compound	case	method	remark	mean bond length ⟨r⟩ of the stretching bonds [Å]	interatomic force constant along the bond axis, from the Cartesian Hessian [eV/Å²]	band composition (share of the assigned motion) [%]
amorphous SiO2 with 4.1 OH/nm²	band of the Si-O stretch of OH bonded to Si (the higher in wavenumber of 2 such; one mode per cell) at the reacting site before the step O-H* + O-HfBr3* → (O)2HfBr2* + HBr (earlier: HfBr4 binds at O-H and loses Br as HBr), in-plane cell area of 1.5 nm²	r²SCAN+rVV10	one small patch, and a learned potential made the glass	1.589	33.0	69